DFT results

With optB88-vdW//r2SCAN+rVV10, we obtain for the reaction Hf(NMe2)4 → Hf(NMe2)3* + NMe2* (Hf(NMe2)4 = tetrakis(dimethylamido)hafnium) at a full inhibitor layer of 3-hexyne (bound by hexyne → C6H9* + ½ H2; 3.4 per nm²), less one molecule per cell, on bare W(110) slab (slab cell with a surface area of 1.48 nm²) (remark: not checked against measurements) an energy of the transition state with respect to the separated reactants of 0.42 eV, a reaction barrier from the adsorbed state of 1.48 eV, an ETS(inhibited) − ETS(uninhibited), each at its best site of 3.38 eV and a reaction energy to the adsorbed products, relative to the separated reactants of -0.20 eV.
With PBE0-D3(BJ), we obtain for gaseous Fe(iPr-fmd)3 (iPr-fmd: N,N'-diisopropylformamidinato) (remark: a ground state's spin is unsure) a dipole moment of the molecule, μ of 0.51 D, a HOMO energy level of -5.47 eV, a computed HOMO-LUMO energy gap of 3.62 eV, a ZPVE of 1705.0 kJ/mol, a standard molar entropy at 298 K of 909 J/(mol K) and a harmonic IR peak position of the most intense band of 1639 cm⁻¹.
Calculations on perovskite CaTiO3 with 2 Ga for Ti and 1 O vacancy in 8 formula units (lowest arrangement found, stress-free, space group Pm, pseudocubic axes a ≤ b ≤ c, single domain at 0 K and fixed strain) with DFT (PBEsol) (remark: the same calculation in r2SCAN+rVV10 missed its lab check; functionals disagree over twofold along one direction; the cell is polar, so this may be a frozen ferroelectric's response; r2SCAN+rVV10 overestimates undoped CaTiO3's permittivity) yield a smallest eigenvalue of the static dielectric tensor of 82.2, a principal static dielectric constant ε2 (ε1 ≤ ε2 ≤ ε3) of 87.7 and a largest principal static dielectric constant of 309.
Calculations on an interstitial K atom in wurtzite GaN with r2SCAN with HSE06 band edges (remark: a lower state may be missing) yield a maximum stable charge state, q_max of 1 e and a lowest charge state that is stable of 0.00 e.
With r2SCAN+rVV10//rev-vdW-DF2, we obtain for HI* → H* + I* on Al-terminated θ-CuAl₂(001) (remark: not checked against measurements) an energy of reaction with all species adsorbed separately of -1.65 eV.
With rev-vdW-DF2 on r2SCAN+rVV10 geometries, we obtain for the reaction B-O + HF → B-F + H-O of one molecule with one B-O bond in borosilicate glass (BSG) with 4 B atoms per 15 Si atoms (Si₃₀B₈O₇₂ cell) (B–O scission at a site chosen as representative, 1.36 Å bond, target B bound to 3 O, leaving-group O shared by 1 B and 1 Si with a bridging angle of 125°) (remark: the same calculation in r2SCAN+rVV10 missed its lab check on reaction energies; the glass is a bond-switching model; the attacked bond doesn't fully break) a ΔE_rxn (vs. free molecule + empty glass, negative = favourable) of -0.37 eV.
Calculations on (ethylcyclopentadienyl)(pyrrolyl)ruthenium adsorbed on amorphous SiO₂ with 4.1 OH/nm² (slab cell with a surface area of 1.45 nm²) with transition-state theory on optB88-vdW//r2SCAN+rVV10 (remark: not checked against measurements; one patch of a glass that a learned potential made; the slab has a lower form) yield an Arrhenius activation energy for molecular desorption (250 °C) of 1.67 eV, a common logarithm of k_des in s⁻¹ for the molecularly adsorbed species leaving intact at 150 °C of -1.1, a common logarithm of k_des in s⁻¹ for the molecularly adsorbed species leaving intact at 250 °C of 2.7, a common logarithm of k_des in s⁻¹ for the molecularly adsorbed species leaving intact at 350 °C of 5.3 and a common logarithm of k_des in s⁻¹ for the molecularly adsorbed species leaving intact at 450 °C of 7.1.
With hybrid DFT (HSE06), we obtain for polar orthorhombic (Pca21) HfO2 with Al on 6.25% of the cation sites and compensating vacancies on 1.56% of the O sites (stress-free, one quasi-random Hf30Al2O63 cell) a mean strain-clamped static permittivity, electronic plus ionic of 22.4, an ε11^S (static, a = long axis) of 18.6, a static dielectric constant along b at fixed strain of 23.3 and a static dielectric constant parallel to the polarization axis c at constant strain of 25.3.